DFT results

compound; symmetry; method; cell volume per atom [Å3/atom]
L11 NiCu; R3̄m, #166; SevenNet-0 (machine-learned potential); 11.2
hexagonal MgLiP; P6̄2m, #189; PET-OMat-S+D3(BJ) (machine-learned potential); 14.9
monoclinic In₃GaSe₃S; Cm, #8; r²SCAN+D3(BJ); 27.5
NbW2Mo3; C2/m; MACE-MPA-0 (machine-learned potential); 16.2
monoclinic Ti₄Ni₄SnGeSi₂; Pm, #6; GGA-PBE; 14.4
monoclinic GeSiCSn; Cm, #8; LDA; 17.8
tetragonal ordered Sc₀.₆Ga₀.₄N; I4/mmm, #139; r²SCAN; 10.7
monoclinic Y₂TiNiO₆; P2₁/c, #14; GGA-PBE; 11.4